Calculated properties

Task: estimate the hybrid DFT (HSE06) result for ordered Sn₀.₅Ge₀.₁₈₇₅Si₀.₃₁₂₅ (Pm).
Answer: near-Fermi-level density of states (DOS, window half-width ≈ 0.4 eV) 0.058 states/eV per atom

Q: What does MS2 give for the (010) surface of MgCdS2 (Pmmn) (7.9 Å film) (remark: doubtful: it includes the strain energy of another functional's geometry)?
A: The γ_surf is 0.44 J m-2.

Q: What does WC give for Ag1 Cu1 Se4 Y2 (Pm)?
A: The hole effective mass mh* harmonically averaged over directions is 0.374 mₑ.

Q: What does TM give for ordered Ba₁.₅Sr₀.₅LaO₃ (C2) (remark: doubtful: it includes the strain energy of another functional's geometry)?
A: The mixing energy relative to Ba₂LaO₃ and Sr₂LaO₃ in the Immm structure is 5.710 meV atom⁻¹.